First-principles data

* Ni4Nb2O9 (Pbcn), ion: O, by: vacancy, directions: 1: a learned potential (on structures that it relaxed and DFT didn't) ML-potential V_O hopping barrier E_mig for the easiest percolating pathway 1.79 eV
* geikielite (MgTiO3) (R-3), ion: O, by: vacancy, directions: 1: a learned potential (on structures that it relaxed and DFT didn't) ML-potential V_O hopping barrier E_mig for the easiest percolating pathway 0.84 eV
* LiNiMnO4 (Imma), ion: O, by: vacancy, directions: 1: a learned potential (on structures that it relaxed and DFT didn't) ML-potential V_O hopping barrier E_mig for the easiest percolating pathway 1.67 eV
* Hg2NiTeO6 (R-3), ion: O, by: vacancy, directions: 1: a learned potential (on structures that it relaxed and DFT didn't) ML-potential V_O hopping barrier E_mig for the easiest percolating pathway 1.48 eV
* BaCu2O2 (I41/amd), ion: O, by: vacancy, directions: 1: a learned potential (on structures that it relaxed and DFT didn't) ML-potential V_O hopping barrier E_mig for the easiest percolating pathway 0.63 eV
* PbNb2O6 (C2/c), ion: O, by: vacancy, directions: 1: a learned potential (on structures that it relaxed and DFT didn't) ML-potential V_O hopping barrier E_mig for the easiest percolating pathway 0.65 eV
* CdTiO3 (Pna21), ion: O, by: vacancy, directions: 1: a learned potential (on structures that it relaxed and DFT didn't) ML-potential V_O hopping barrier E_mig for the easiest percolating pathway 0.53 eV